glassy Si40Se36As24
functional: r2SCAN
remark: a learned potential made the glass
static dielectric constant: 9.075

amorphous Ge28Si23Se49
functional: r2SCAN+rVV10
remark: a learned potential made the glass
average Born dynamical charge of germanium: 1.26 e
average Born dynamical charge of selenium: -1.56 e
average Born dynamical charge of silicon: 1.82 e